Simulation summary

| Compound | Symmetry | Functional | Electronic density of states near the Fermi level (within about 0.4 eV) [states/eV per atom] |
|---|---|---|---|
| tetragonal AgGa₅ | I4/mcm | DFT (r2SCAN) | 0.305 |